At the HSE06 level, Cs3NaMo2O8 (P-3m1) shows a theoretical smallest valence-to-conduction band separation at the same k-point of 6.11 eV.
At the HSE06 level, BiB3O6 (C222_1, orthorhombic) shows a theoretical smallest valence-to-conduction band separation at the same k-point of 5.35 eV, a theoretical density of 4.48 g cm⁻³ and an energy above the lowest-energy combination of other phases of 32 meV atom⁻¹. In the lab, BiB3O6 (C2) shows a density of 4.9 g/cm³.
At the r²SCAN+rVV10 level, K2PbTeCl2 (I4/mmm) shows a theoretical smallest valence-to-conduction band separation at the same k-point of 1.39 eV.
According to HSE06, KZnGa2P3 (Ama2, orthorhombic) has a theoretical smallest valence-to-conduction band separation at the same k-point of 1.08 eV.